Calculated properties

| Crystal | Space group | Case | Method | Remark | Surface energy [J/m2] | experiment |
|---|---|---|---|---|---|---|
| AsP2Ta3(11-20) | P-6m2 | 9.9 Å slab | DFT (r2SCAN) | - | 2.5 | - |
| TaW3 | Immm | (100) surface, 9.5 Å film | SOGGA | doubtful: it includes the strain energy of another functional's geometry | 4.4 | - |
| PdV(001) | P4/nmm | 5.9 Å slab | PET-OMat-S (machine-learned potential) | - | 1.4 | - |
| α-titanium(10-11) | - | 15.4 Å slab | SevenNet-l3i5 (machine-learned potential) | - | 1.1 | Ti (P63/mmc): mean surface energy 1.7 J/m² |
| ilmenite-type calcium stannate(10-11) | - | 13.6 Å slab | r²SCAN+rVV10+SOC | - | 1.6 | - |
| Co2Ti2Y(100) | I4/mmm | 8.2 Å slab | HISS | doubtful: it includes the strain energy of another functional's geometry | 1.8 | - |
| TaMn2Co3 | Cmmm | (010) surface, 18.5 Å film | DFT (r2SCAN) | - | 2.8 | - |
| CaCu3(11-20) | R-3m | 4.1 Å slab | PET-MAD-S 1.6 (machine-learned potential) | - | 1.3 | - |
| Cu5In(10-10) | P-62m | 7.9 Å slab | r²SCAN+D3(BJ)-ATM | - | 1.9 | - |
| In5P2As2Sb | Cm | (010) surface, 6.5 Å film | r²SCAN+SOC | doubtful: it includes the strain energy of another functional's geometry | 0.6 | - |
| NOTi6(10-10) | P-31c | 8.9 Å slab | SevenNet-l3i5 (machine-learned potential) | - | 1.1 | - |
| Ag2Co2Cu(11-20) | R3m | 4.0 Å slab | EAM (force field) | - | 1.5 | - |